| crystal | symmetry | method | formation energy [eV per atom] |
|---|---|---|---|
| cubic CaMgPt2 | Fm-3m | DFT (r2SCAN) | -0.8 |